Within DFT-r2SCAN, tetragonal gallium vanadium oxide GaVO4 (I-4, tetragonal) is found to have an ε_inf of 2.79, a lattice contribution to the static dielectric constant of 2.66, a refractive index of 1.67, a birefringence of 0.015, a reflectance in the transparent region below the gap of 0.063 and an electronic polarizability volume of 10.4 Å³ per formula unit.